| Compound | Case | Method | Remark | Result |
|---|---|---|---|---|
| AlN(0001), with NH2 on three in four of the top Al atoms and NH3 on the rest | surface N atom (bonded to 2 H and Al, and to Al of the adsorbate; accepting an H bond from N, donating 2 H bonds to N; 0.1 Å above the adsorbate-free surface's top heavy atom) beside intact adsorbed AlEt3, coverage 1.00 per nm² | r²SCAN+rVV10 | the slab has an unscreened polarization field | distance from N to its nearest bonded H neighbour 1.03 Å; longest N–H bond length 1.04 Å; N-Al bond distance 1.96 Å; surface–adsorbate N–Al bond length 2.11 Å; H···acceptor distance of the hydrogen bond accepted from N 2.22 Å; min. donated HB length (H···N) 1.88 Å |
| Ru(0001) fully covered with fcc-site H | N atom (in C8H22N2Si; bonded to 2 H, C and Si) of reacted SiH2(NHtBu)2 (turned into C8H23N2Si (with H from the slab, on Ru)), adsorbate coverage of 0.63 per nm² | r²SCAN+rVV10 | other products may be lower | distance from N to its nearest bonded H neighbour 1.02 Å; longest N–H bond length 1.03 Å; N-C bond distance 1.54 Å; N-Si bond distance 1.93 Å; height z (z = 0 at the top heavy atom of the adsorbate-free surface) 3.2 Å |